DFT results

## monoclinic ZrO2 (space group P21/c), N on O's site next to Y on Zr's site, charge +3, spin 1/2, on the O site with 3 Zr at a mean 2.09 Å, about C1 symmetry, nucleus: Zr with 6 O at 2.07 to 2.20 Å and 1 N at 2.42 Å, 2.42 Å from the atom with the most spin
PBEsol on HSE06 geometries results
remark: the isotropic part is numerically unsure by about 3 MHz; the isotropic part lacks core polarization
⁹¹Zr isotropic hyperfine coupling constant: 5.90 MHz